Compound; Theory; Remark; Amorphous limit of thermal conductivity (Cahill–Pohl) at room temperature [W m-1 K-1]; Cahill–Pohl κ_min(T → ∞) [W m-1 K-1]; Speed of sound (longitudinal) [km s⁻¹]; Shear wave speed [km s⁻¹]
amorphous Al2O3-La2O3-Y2O3 (22 mol% La2O3 and 12 mol% Y2O3, balance Al2O3); r²SCAN+rVV10; a learned potential made the glass; 1.1; 1.2; 5.93; 3.13
amorphous BaO-doped HfO2 (11 mol% BaO); r²SCAN+rVV10; a learned potential made the glass; 0.84; 0.92; 4.59; 2.37
amorphous Al2O3-CaO (34.2 mol% Al2O3, balance CaO); r²SCAN+rVV10; a learned potential made the glass; 1.1; 1.3; 6.42; 3.37
amorphous As37Se34Te29; r²SCAN+rVV10; "a learned potential made the glass; its conductivities tend to be high"; 0.25; 0.25; 2.18; 1.15
amorphous Al82Ti13Ta5 oxide; r²SCAN+rVV10; a learned potential made the glass; 1.4; 1.8; 7.42; 4.04
amorphous Al2O3-MgO-HfO2-Y2O3 (30.1 mol% HfO2, 28.8 mol% Al2O3 and 8.2 mol% Y2O3, balance MgO); r²SCAN+rVV10; a learned potential made the glass; 1.2; 1.4; 6.08; 3.30
amorphous HfO2-SrO (25 mol% SrO, balance HfO2); r²SCAN+rVV10; a learned potential made the glass; 0.82; 0.90; 4.47; 2.37
amorphous Y0.81Al0.19O1.5; r²SCAN+rVV10; a learned potential made the glass; 1.0; 1.1; 5.87; 3.02
amorphous Al2O3-SiO2 (37.9 mol% Al2O3, balance SiO2); r²SCAN+rVV10; a learned potential made the glass; 1.2; 1.5; 6.62; 3.83
amorphous Te66Ag25Se9; r²SCAN+rVV10; "a learned potential made the glass; its conductivities tend to be high"; 0.30; 0.30; 2.60; 1.30
amorphous Si45H28N27 at 1.981 g/cm³; r²SCAN+rVV10; a learned potential made the glass; 1.2; 1.4; 6.90; 4.05
amorphous Hf0.58Al0.42O0.99N0.53; r²SCAN+rVV10; a learned potential made the glass; 1.0; 1.2; 5.46; 2.93